DFT results

According to LDA, Cd1 Pb1 Te2 [Cm] has a computed bandgap energy of 0.00 eV.
According to AM05, Ge1 Ni1 Pt1 Si1 [P2<sub>1</sub>/m] (+3% strain applied along the [010] axis) has a DOS near E<sub>F</sub> (about ±0.2 eV) of 0.375 states/eV per atom, a total energy per atom referenced to zero strain of 4.201 meV atom⁻¹ and a tension-positive uniaxial stress of 3.190 GPa.